Simulation summary

AgBS₂ (space group I4̄2d) by SevenNet-l3i5 (machine-learned potential) => elastic tensor component C44 7.97 GPa, Poisson's ratio (Hill) 0.408, longitudinal sound speed in the polycrystalline material 4.878 km/s, polycrystalline shear wave velocity 1.919 km/s, Debye temperature ΘD from the average sound velocity 255.0 K
Ga₃InN₃As (space group P3m1) by MACE-MPA-0 (machine-learned potential) (remark: doubtful: the cell is unstable against strain in DFT) => elastic tensor component C44 5.16 GPa, Poisson's ratio (Hill) 0.286
ordered MgIn₁.₅Ga₀.₅O₄ (space group R3̄m) by MACE-MPA-0 (machine-learned potential) => elastic tensor component C44 53.11 GPa, Poisson's ratio (Hill) 0.307, longitudinal sound speed in the polycrystalline material 6.122 km/s, polycrystalline shear wave velocity 3.231 km/s, Debye temperature ΘD from the average sound velocity 462.5 K
Al₃PAsSb (space group P3m1) by PET-OMat-S (machine-learned potential) => elastic tensor component C44 31.12 GPa, Poisson's ratio (Hill) 0.266, empirical Vickers hardness estimate 5.202 GPa, longitudinal sound speed in the polycrystalline material 5.585 km/s, polycrystalline shear wave velocity 3.155 km/s, Debye temperature ΘD from the average sound velocity 358.9 K